compound & case & method & result \\
\hline
post-reaction complex of the ligand exchange Ga(CH$_3$)$_3$ + SiH$_2$Cl$_2$ → Ga(CH$_3$)$_2$Cl + SiH$_2$ClCH$_3$ in the gas phase & singlet state & ωB97X-D3(BJ) & Ga-C bond length (bond that breaks during the reaction) 4.07 angstrom; Ga-C Mayer bond order (bond broken by the reaction) 0.00; Si-Cl bond length (bond that breaks during the reaction) 3.54 angstrom; Si-Cl Mayer bond order (bond broken by the reaction) 0.03; distance between the Ga and Cl atoms that become bonded in the reaction 2.20 angstrom; Mayer bond order (MBO) of the Ga–Cl bond created during the reaction 0.93 \\
gaseous Ga(CH2SiMe3)Cl2⁻ & doublet, anion of: dichloro(trimethylsilylmethyl)gallium & ωB97X-D3(BJ) & Ga–C interatomic distance (central atom to ligand) 2.016 angstrom; shortest centre–ligand Ga–Cl bond distance 2.284 angstrom; maximum centre-to-ligand Ga–Cl distance 2.289 angstrom; minimum bond angle θ(C–Ga–Cl) 106 degrees; largest C–Ga–Cl bond angle 110 degrees; Cl–Ga–Cl valence angle 105 degrees \\
gaseous Ga(CF3)3 & name: tris(trifluoromethyl)gallium & ωB97X-D3(BJ) & Ga–C interatomic distance (central atom to ligand) 2.017 angstrom; C–Ga–C valence angle 120 degrees \\
gaseous GaMe2(OPh) & - & PBE0-D3(BJ) & coordination bond length Ga-C, central atom to ligand 1.940 angstrom; coordination bond length Ga-O, central atom to ligand 1.815 angstrom; intrinsic atomic orbital charge on the central Ga 1.05 e; atoms-in-molecules (AIM) charge of the central Ga atom 1.47 e \\
gaseous GaMe(SiMe3)⁺ & singlet, cation of: methyl(trimethylsilyl)gallium & ωB97X-D3(BJ) & Ga–C interatomic distance (central atom to ligand) 1.924 angstrom; Ga–Si distance 2.432 angstrom; θ_C-Ga-Si 180 degrees \\
ligand redistribution Ga(CH$_3$)$_3$(g) + TiCl$_4$(g) → Ga(CH$_3$)$_2$Cl(g) + Ti(CH$_3$)Cl$_3$(g) & - & ωB97X-D3(BJ) & d(Ga-C) for the reacting bond of reactant 1 1.97 angstrom; BO_Mayer(Ga–C) of the reacting bond in reactant 1 1.03; Ga Hirshfeld charge (first reactant) 0.52 e; Ti–Cl bond length (reacting bond, second reactant) 2.16 angstrom; Mayer bond order (MBO) of the reactive Ti–Cl bond in the second reactant 1.20; charge on the titanium centre in the second reactant by Hirshfeld partitioning 0.42 e \\
gaseous Ga(vinyl)⁺ & doublet, cation of: vinylgallium & ωB97X-D3(BJ) & Ga–C interatomic distance (central atom to ligand) 2.029 angstrom \\
gaseous GaMe3(AsH3) & name: (arsine)trimethylgallium & ωB97X-D3(BJ) & Ga–C interatomic distance (central atom to ligand) 1.987 angstrom; Ga–As distance 2.690 angstrom; θ_As-Ga-C 97 degrees; C–Ga–C valence angle 119 degrees \\